DFT results

At the PBE+D3(BJ) level, monoclinic ZrSnSe4 in #10 shows an average volume per atom of 25.2 Å³/atom.

According to PBEsol, Ni_Ga (site 3 of 3) in triclinic In2Ga3Al2As7 in #1 (1 of 6 replaced) has a cell length a of 4.092 angstrom, a unit-cell parameter b of 7.098 angstrom, a lattice parameter c of 12.11 angstrom, a doped-site bond distance d_avg, averaged over the 4 nearest neighbours of 2.281 angstrom and a lattice volume change on a per-atom basis of -1.706 %.

According to PBE, hexagonal MoN in #194 has a D(E) averaged from about 0.4 eV below to about 0.4 eV above E_F of 0.418 states/eV per atom.

At the PBEsol+D3 level, monoclinic Sn2SSe3 in #8 (remark: doubtful: it includes the strain energy of another functional's geometry) shows an E_f of -0.43 eV atom⁻¹.

At the PBEsol level, rhombohedral MgZnO2 in #160 shows an elastic tensor component C44 of 35.96 GPa, a Poisson's ratio (Hill) of 0.354, a longitudinal sound velocity v_l (polycrystalline) of 6.631 km/s, a transverse elastic wave velocity in the polycrystal of 3.152 km/s and a Debye temperature from elastic constants of 463.3 K.

At the PBEsol level, the orthorhombic Ti2HfCN2 (010) surface in #44 (6.5 Å slab) shows a surface energy of 1.67 J m-2.

According to LDA, the hexagonal TaNbC2 (11-20) surface in #187 (9.0 Å slab) has a mean nearest-neighbour distance of 2.140 angstrom, a geometric slab thickness excluding atomic radii of 7.411 angstrom and a min. internuclear distance of 2.017 angstrom.

According to PBE, Sn_Zn in tetragonal PdZnAl4 in #97 (1 of 4 replaced) has a substitution energy of 1.21 eV.